Calculations on IrMn intermetallic [P4/mmm] (-2.4% biaxial strain in the (001) plane) with SevenNet-l3i5 (machine-learned potential) yield an E_strained − E_unstrained of 25.50 meV per atom and an average in-plane normal stress (+ tensile, − compressive) of -14.09 GPa.

Calculations on SrPdO2 [P4/mmm] with PBEsol yield a ρ of 6.772 g/cm3, an average nearest-neighbor distance of 2.176 Å, a unit cell dimension a of 4.045 Å, a c of 3.388 Å and a ⟨d_NN⟩ (Sr site, 4-fold coordination) of 2.638 Å.

With HSE06, we obtain for the barium titanium tin oxide Ba2TiSnO6 [P4/mmm] (+1% biaxial strain in the (001) plane) a calculated minimum direct band gap of 3.392 eV.

With PBEsol, we obtain for wurtzite LiBr [P63mc] (-1.5% uniaxial strain along [1-100]) a static relative permittivity of 4.8. As measured, unstrained LiBr (Fm-3m) has a static permittivity of 13.25.

With rSCAN, we obtain for Pd2AuAgZn2 intermetallic [P-6m2] (remark: doubtful: it includes the strain energy of another functional's geometry) a formation enthalpy of -0.28 eV/atom.

Calculations on ordered GaSe0.75S0.25 [P3m1] (+2% uniaxial strain along [1-100], other dimensions held) with PBEsol+D3(BJ) yield a directionally averaged hole effective mass (harmonic mean) of 0.215 mₑ.

With PBEsol, we obtain for NiSb2 [Pnnm] (+0.8% biaxial strain in the (010) plane) a density of electronic states g(E) within roughly 0.2 eV on either side of the Fermi level of 0.412 states/eV per atom, an E_strained − E_unstrained of 1.588 meV per atom and an average in-plane normal stress (+ tensile, − compressive) of 1.545 GPa.

With r²SCAN+D3(BJ), we obtain for an isolated sheet of ordered GaSe0.25S0.75 (-1.6% uniaxial strain in its plane, at right angles to a shortest lattice vector) an electron effective mass m* of 0.36 mₑ.